| Formula | Space group | Case | Method | Remark | Se 3d binding energy shift relative to defect-free bulk in the initial-state approximation (single atom 4.2 Å from the defect centre) [eV] | Mean initial-state Zn 2p binding energy shift of 2 atoms at 4.2 Å from the defect centre, relative to the pristine crystal [eV] | Mean initial-state Se 3d binding energy shift of 2 atoms at 4.4 Å from the defect centre, relative to the pristine crystal [eV] | Se 3d binding energy shift relative to defect-free bulk in the initial-state approximation (single atom 4.8 Å from the defect centre) [eV] | Zn 2p binding energy shift relative to defect-free bulk in the initial-state approximation (single atom 4.9 Å from the defect centre) [eV] |
|---|---|---|---|---|---|---|---|---|---|
| zinc-blende ZnSe | F-43m | (In_Zn + v_Se) complex, q = -1 | DFT-r2SCAN | such values missed their lab check, which had only other elements | -0.30 | -0.37 | -0.49 | -0.19 | -0.25 |